Calculated properties

According to r2SCAN ΔSCF on r2SCAN+rVV10 geometries, an N atom (in a molecule with no bond to the surface; bonded to H and 2 C) of intact adsorbed imidazole on TMS-functionalized α-cristobalite SiO2(101) with 2.4 O-TMS and 2.4 OH per nm² (coverage 0.61 per nm²) (remark: not checked against measurements; one of several forms of this termination) has a core-level N 1s binding-energy shift (relative to N bonded to H and 2 C in gaseous imidazole) of -0.74 eV, an initial-state part of the N 1s shift (relative to N bonded to H and 2 C in gaseous imidazole) of 0.26 eV and a final-state (screening) part of the N 1s shift (relative to N bonded to H and 2 C in gaseous imidazole) of -1.00 eV.
At the DFT-PBEsol level, (In, Mo) co-doped anatase TiO2 (2 In_Ti + 1 Mo_Ti in 16 f.u.) (lowest arrangement found, stress-free, space group C2, the ideal anatase cell's axes a ≤ b) (remark: not checked against measurements; functionals disagree on whether it's polar; includes local shifts around the defects) shows an average a-axis polar displacement of titanium atoms of 0.009 angstrom, an average polar displacement of Ti along b of 0.009 angstrom and a mean Ti polar displacement along the c axis of 0.000 angstrom.
According to DFT (r2SCAN), an O atom (bonded to 1 In and 3 Ga at 1.90 to 2.59 Å) in amorphous ternary oxide containing indium and gallium in a mole ratio of 1 to 2 (defect-free, quenched sample 3) (remark: such values missed their lab check; a learned potential made the glass) has a ¹⁷O quadrupolar coupling constant C_Q of 3.90 MHz and an electric-field-gradient (EFG) asymmetry η of 0.29.
According to hybrid DFT (HSE06), W substituting for Zn in cubic ordered ZnSe0.25S0.75 (space group P-43m) (an ordered alloy) has a highest thermodynamically stable charge state of 2 e.
At the r2SCAN+rVV10 level, the etch step H2O2(g) → H2O (near the surface, with no covalent bond to it) + O (on a further Si and a further Si), with the surface's Si-Si parted (the first reaction of H2O2 near the Si-Si dimer bond of (*Si)2(*SiH)SiH; biaxially strained by -2%) on H-terminated Si(100)-(2×1) (one H per dimer atom) (1.14 nm² cell) shows a ZPE correction to the activation energy from the adsorbed state of -0.04 eV, a zero-point vibrational energy (ZPVE) contribution to the transition state energy relative to isolated reactants of -0.02 eV, a change in zero-point energy upon adsorption, before reaction of 0.03 eV and a ZPE correction to ΔE_rxn (product relative to separated reactants) of 0.01 eV.
According to harmonic transition-state theory on rev-vdW-DF2, the reaction SiH2I2* → SiH2I* + I* on Si-terminated IrSi(011) (axes b < a < c) precovered with 7.6 Si per nm² (1.57 nm² cell) (remark: this method missed its lab check on clean surfaces' barriers; the surface itself rearranges; DFT didn't follow the whole path) has a log10 of the site-normalized backward rate constant in s⁻¹ at unit coverages, 300 °C of 2.2.
According to detailed balance with unit sticking on rev-vdW-DF2, molecularly adsorbed 1,3-cyclopentadiene on Ir(100) (remark: this method missed its lab check on binding energies) has a log10 of the rate constant for desorption in s⁻¹ at 200 °C of -13.4, a log10 of the rate constant for desorption in s⁻¹ at 300 °C of -7.8 and a log10 of the rate constant for desorption in s⁻¹ at 400 °C of -3.9.
At the r2SCAN+rVV10 level, a substrate-free Hf0.5Zr0.5O2 film 6 cation layers thick, cut parallel to the (010) plane of the monoclinic P21/c crystal (Hf and Zr in alternate planes, at +3% biaxial strain, bare) (remark: this method missed its lab check) shows a relative change in interlayer spacing from the bulk value for cation layers 1 and 2 (layer 1 at the surface, mean of the two faces) of -7.8 %, a relative change in interlayer spacing from the bulk value for cation layers 2 and 3 (layer 1 at the surface, mean of the two faces) of 2.5 % and a relative change in interlayer spacing from the bulk value for cation layers 3 and 4 (layer 1 at the surface, mean of the two faces) of -0.5 %.
According to ωB97M-V/SMD//B3LYP-D4, the aqueous cleavage of the Si-Si bond of SiH3-SiH3 (a cluster model of silicon) by F⁻ (6 further explicit waters, etchant at 1 mol/L, associative path) (remark: this method missed its lab check) has a free energy of the pre-reaction complex with respect to the isolated reactants at 25 °C of 19.8 kJ/mol, a G(TS1) − G(separated reactants) for Si–F formation at 25 °C of 57.9 kJ/mol, a free energy of intermediate 1 (adduct) at 25 °C with respect to the separated reactants of 50.7 kJ/mol, a Gibbs free energy of the second intermediate (bond cleaved, new group on the central atom) relative to the separated reactants at 25 °C of 78.1 kJ/mol, a ΔG(INT3) vs. separated reactants (bond broken, new group on the center, 25 °C) of 76.1 kJ/mol and a ΔG of the product complex vs. separated reactants (25 °C) of -49.3 kJ/mol.
According to DFT-PBEsol, Pca2₁ HfO2 with 6.25% Nd on cation sites, compensated by vacancies on 1.56% of O sites ((001) film at 0% biaxial strain, one quasi-random Hf30Nd2O63 cell) (remark: not checked against measurements) has a ⟨ε^S⟩, static relative permittivity of 22.9, a static dielectric constant normal to the film at fixed strain of 23.7, a one third of the trace of the optical dielectric tensor of 5.10, a clamped static relative permittivity along a (long axis) of 20.4, a strain-clamped static dielectric constant εbb of 24.7 and a static dielectric tensor component ε33 at fixed strain, with 3 along the polar axis c of 23.7.
At the r2SCAN+rVV10 on rev-vdW-DF2 geometries level, an ordered monolayer of the phosphonic acid C10H6F17O3P (R-PO(OH)2 → RPO3H* + ½ H2, R = 1H,1H,2H,2H-perfluorodecyl) on clean Ni(111) (3.21 molecules per nm², 1 per cell) (remark: this kind of calculation missed its lab check; such changes were mostly too negative) shows a ΔWF upon coating of 0.26 eV.
According to hybrid DFT (HSE06), a Fe interstitial in zinc-blende GaAs (charge +1, spin 3/2, about C3v symmetry, nucleus: As with 4 Ga at 2.47 to 2.53 Å and 1 Fe at 2.78 Å, 2.78 Å from the atom with the most spin, mean of 3 alike) has a quadrupole coupling constant e²qQ/h of ⁷⁵As of 20.2 MHz, an EFG asymmetry (Vxx − Vyy)/Vzz of 0.83, a Voronoi atomic spin population ρ of 0.014 electrons, an atomic s spin population ρs (PAW sphere) of 0.004 electrons and a local p-channel spin population (PAW-sphere projection) of 0.007 electrons.
According to HSE06 on r2SCAN geometries, an O atom (bonded to 3 In; 3.47 Å from the defect) at an O vacancy (charge 0; the missing O was bonded to 2 In and 1 Ga; nearest metals In at 1.9 Å, In at 2.1 Å, Ga at 2.2 Å, In at 3.6 Å and In at 3.6 Å) in amorphous ternary oxide containing indium and gallium in a mole ratio of 2 to 1 (remark: such values missed their lab check; a learned potential made the glass; it may ionize in a larger cell) has a ¹⁷O quadrupolar coupling constant C_Q of 4.49 MHz.
According to DFT (r2SCAN), an O atom (bonded to 3 Ga; 2.89 Å from the defect) at interstitial H (charge -1; as H on metal; nearest metals Ga at 1.6 Å, Ga at 2.1 Å, Ga at 2.5 Å, Ga at 3.0 Å and Ga at 3.7 Å) in amorphous Ga-Zn oxide (Ga:Zn = 5:1) (remark: such values missed their lab check; a learned potential made the glass; usually not the lowest form at this charge; includes a lasting rearrangement of the glass) has a ¹⁷O quadrupolar coupling constant C_Q of 4.19 MHz and an electric-field-gradient (EFG) asymmetry η of 0.74.
According to DFT (r2SCAN), (111) cleavage with H occupying interstitial sites on the fracture plane in cubic Rh (space group Fm-3m) (8.0 H per nm² or 1 per 2 primitive cells of the plane, neutral cell, cut between atomic planes 2.19 Å apart, with H on the relaxed surface after cleaving) has a H Bader charge of -0.17 e, a shortest H-Rh interatomic distance of 1.82 angstrom and a signed perpendicular distance Δz of H above the outermost atom of the host of 0.96 angstrom.
According to PBEsol on HSE06 geometries, Cu on Ga's site with added H (charge 0; spin moment 1 μB; 3.6 Å into the amorphous InGaZnO4 from the interface; nearest its centre are O at 1.1 Å, O at 1.8 Å and Ga at 2.0 Å) in a stack of amorphous SiO2 on amorphous InGaZnO4 (model 2) (remark: atoms' shifts narrowly missed their lab check; one small model of the interface; a lower structure may be missing) has an initial-state O 1s XPS shift produced by the defect at a single atomic site 1.1 Å from its center of 1.43 eV, an initial-state O 1s XPS shift produced by the defect at a single atomic site 1.8 Å from its center of 0.50 eV, an initial-state Ga 2p XPS shift produced by the defect at a single atomic site 2.0 Å from its center of 0.29 eV, an initial-state O 1s XPS shift produced by the defect at a single atomic site 2.2 Å from its center of 0.62 eV, an initial-state In 3d XPS shift produced by the defect at a single atomic site 2.2 Å from its center of 0.23 eV and an initial-state Zn 2p XPS shift produced by the defect at a single atomic site 2.2 Å from its center of 0.38 eV.
At the r2SCAN on HSE06 geometries level, F on O's site next to Mg on Ti's site in tetragonal SrTiO3 (space group I4/mcm) (charge 0, spin 1/2, on the O site with 4 Sr and 2 Ti at a mean 2.49 Å, about C1 symmetry, nucleus: O with 1 Ti at 1.84 Å, 1 Mg at 2.01 Å and 4 Sr at 2.72 to 2.85 Å, 2.78 Å from the atom with the most spin) (remark: this charge is never the stable one; some of the distortion may be the host's own; in a test radical the isotropic part was over 25% off the all-electron value) shows an isotropic ¹⁷O hyperfine constant A_iso of -11.9 MHz and a ¹⁷O dipolar hyperfine coupling T (A∥ = a_iso + 2T) of -10.7 MHz.
At the DFT-PBEsol level, a single Ru adatom on hydroxylated monoclinic HfO2(-111), with 2.3 terminal OH and 2.3 bridging OH per nm² (unreacted with the surface) (remark: the same calculation in r2SCAN+rVV10 missed its lab check; the intact adatom is only metastable) shows an Eb = E_slab + E_atom − E_slab+atom of 3.20 eV.
At the HISS level, V_O near the orthorhombic HfO2(100)/amorphous Al2O3 interface (0.8 Å into the orthorhombic HfO2 from interface 1, at a site bonded to 1 Al + 2 Hf) (remark: one site in one model; shallow levels aren't counted; a charge that is stable in HSE06 wasn't tried in r2SCAN) shows a preferred charge state with EF at the top of the valence band of orthorhombic HfO2 of 2 e and a most stable charge state for EF at the conduction band minimum of orthorhombic HfO2 of -2 e.
According to HSE06 on r2SCAN geometries, a Ga atom (neighbours O at 1.85, 1.86, 1.86 and 1.88 Å; nearest metal Zn at 2.82 Å; 1.75 Å from the defect) at an O vacancy with one H 3.6 Å away (charge 0; as H on metal; the missing O was bonded to 1 In, 2 Ga and 1 Zn; the metals nearest to the vacant site are Ga at 1.8 Å, Zn at 2.7 Å, Ga at 3.0 Å, Ga at 3.4 Å and Ga at 3.7 Å) in amorphous InGaZnO4 of low density (4.75 g/cm³) (remark: a learned potential made the glass; this form is never the stable one in HSE06) has a s contribution to the local spin moment in the PAW sphere of 0.002 electrons, a l = 1 projected spin population in the atom's PAW augmentation sphere of 0.002 electrons and a d-orbital spin population in the atom's PAW sphere of 0.001 electrons.
At the DFT (r2SCAN) level, an O atom (bonded to 1 In and 2 Ga; 3.79 Å from the defect) at interstitial H (charge +1; as a hydroxyl; nearest metals Ga at 2.3 Å, Ga at 2.5 Å, Ga at 2.5 Å, Ga at 2.9 Å and Zn at 3.0 Å) in amorphous mixed oxide of indium, gallium and zinc in the atomic proportions 2:3:1 (remark: not checked against measurements; a learned potential made the glass; includes a lasting rearrangement of the glass; without the cell's charged background, about 0.2 eV higher per unit of positive charge; with the core hole its sign may differ) shows an O 1s binding energy shift in the initial-state approximation, relative to the O mean in the pristine film of -0.08 eV and a ΔEB(O 1s, initial state) with respect to the same site in the defect-free cell of 0.08 eV.
According to r2SCAN+rVV10 on rev-vdW-DF2 geometries, an ordered monolayer of the phosphonic acid C11H23O3P (R-PO(OH)2 → RPO3H* + H*, R = undec-10-enyl, H* on a surface anion) on clean AlN(10-10) surface (4.32 molecules per nm², 2 per cell) (remark: not checked against measurements; protons moved, so the layer isn't quite the equation's product; the molecules pull a cation off the surface, and may etch it) has a ΔE_rxn per molecule (vs uncoated surface + gas, negative if favourable) of -6.79 eV.
At the ωB97M-V//ωB97X-D3(BJ) level, the gas-phase dissociation Pt(CO)2(thf)⁺ → Pt(CO)2⁺ + THF (thf: tetrahydrofuran) (remark: not checked against measurements; far from the other functionals) shows a dissociation energy D_0 of 1.74 eV.
According to DFT (r2SCAN), the V_C–N complex in cubic C1 Nb1 (space group Fm-3m) (N next to 6 Nb) has a N Bader charge of -1.71 e and a QTAIM atomic basin volume of N of 11.6 Å³.